Calculated properties

HISS predicts that interstitial O near the interfaces of SiO2 on 4H-SiC(0001) and (000-1) (0.6 Å into the amorphous SiO2 from interface 2, the C face, (000-1), of 4H-SiC against SiO2, bonded to 1 C + 2 Si at charge +2, bonded to 2 Si at charge -2) (remark: one site in one model; a metastable level in HSE06; its depth differs with its charge; the same calculation in HSE06 missed its lab check) has an ε(+2/+1) − E_VBM, 4H-SiC of 0.86 eV.